DFT results

transition-state theory with Eckart tunneling on CCSD(T)//ωB97X-D3(BJ) run on gas-phase oxidative addition Rh(C2H4)Cp + H2O → RhH(C2H4)Cp(OH) (remark: the same calculation in ωB97M-V missed its lab check on rates; may be far slower at low pressure; its basis overbinds saddles with such heavy atoms, so the barrier is probably too low) finished: log10 of the rate constant in cm³ molecule⁻¹ s⁻¹ (100 °C, high-pressure limit) = -17.5, log10 of the rate constant in cm³ molecule⁻¹ s⁻¹ (200 °C, high-pressure limit) = -16.7, log10 of the rate constant in cm³ molecule⁻¹ s⁻¹ (300 °C, high-pressure limit) = -16.1, log10 of the rate constant in cm³ molecule⁻¹ s⁻¹ (400 °C, high-pressure limit) = -15.7
HSE06 on r²SCAN geometries run on low-density amorphous structure of InGaZnO4 at 5.53 grams per cubic centimetre, O atom (bonded to 1 In, 1 Ga and 1 Zn; 2.49 Å from the defect) at an O vacancy holding two H (charge 0; as two H on metals; the missing O was bonded to 1 Ga and 2 Zn; nearest metals Zn at 1.7 Å, Ga at 2.2 Å, Zn at 2.6 Å, Zn at 3.3 Å and Ga at 3.7 Å) (remark: such values missed their lab check; a learned potential made the glass; includes a lasting rearrangement of the glass) finished: quadrupole coupling C_Q of ¹⁷O = 5.75 MHz